Computed values

We ran PBEsol ΔSCF on r2SCAN+rVV10 geometries on a surface W atom (bonded to 10 W, and to P of the adsorbate; 0.1 Å above the adsorbate-free surface's top heavy atom) beside intact adsorbed PH3 on bare W(110) surface (adsorption density 0.88 nm⁻²) (remark: its lab check passed, but had no case like this; at best metastable, as a reacted form is lower) and found that its E_B(W 4f7/2) (E_F = 0, calibrated to one experimental line) is 31.02 eV and its W 4f7/2 core-level shift with respect to the substrate line is -0.37 eV.